Simulation summary

crystal  symmetry  functional  remark  total energy with respect to the F-43m structure [meV per atom]
ZrCo5  P6/mmm, hexagonal  LDA  doubtful: it includes the strain energy of another functional's geometry  18.72
NiZnAs  Pmn21, orthorhombic  AM05  doubtful: it includes the strain energy of another functional's geometry  17.35